Calculated properties

| Compound | Space group | Case | Theory | Remark | net magnetic moment μ [μB per atom] |
|---|---|---|---|---|---|
| Y₃MnAl₃Si₂ | P-62m | - | PBEsol+SOC | not the ground state | 0.20 |
| SrCoAsO₆ (11-20) | P312 | d_slab = 4.9 Å | PBEsol+SOC | - | 0.22 |
| Pt₂Cu | - | slab cut parallel to the (0001) plane, approximately 13 Å thick, with Ni on the outermost Pt sites | LDA | doubtful | 0.21 |
| CuAl2-type Cr₂B (100) | - | d_slab = 7.6 Å | GGA-PBEsol | - | 0.30 |
| L12 Co₃Pd | - | - | r²SCAN | - | 1.52 |
| MnAuAg | I4mm | - | HSE | - | 1.45 |
| BaGd₂PdO₅ (101) | P4/mbm | d_slab = 8.7 Å | HSE | - | 1.56 |
| RuFeSi (100) | Cmcm | d_slab = 7.6 Å | HSE | - | 1.19 |